{"compound": "Os2Au5Si", "space_group": "No. 55", "system": "same cell size and shape as Fe2Au5Si", "method": "HSE", "density of states within about 0.4 eV of the Fermi energy [states/eV per atom]": 0.437}
{"compound": "RbFeI3", "space_group": "No. 194", "system": "uudd state", "method": "GGA-PBEsol", "density of states within about 0.4 eV of the Fermi energy [states/eV per atom]": 0.733, "maximum atom-resolved spin moment [μB]": 3.292, "energy difference E − E(ferromagnetic start) [meV per Fe atom]": -4.903}